Calculated properties

We ran GGA-PBEsol on Sc<sub>4</sub>In<sub>3</sub>YN<sub>8</sub> (No. 6) (+0.8% (001) biaxial strain) and found that its electron band mass is 0.41 mₑ.
We ran GGA-PBEsol on ZnCdGaAl<sub>3</sub>O<sub>8</sub> (No. 160) (+1.5% (0001) biaxial strain) and found that its electron band mass is 0.29 mₑ.
We ran LDA on TiSiC2 (P3m1) and found that its electron band mass is 0.68 mₑ.
We ran revPBE on sodium metasilicate (No. 36) (-2.4% (010) biaxial strain) and found that its electron band mass is 0.48 mₑ.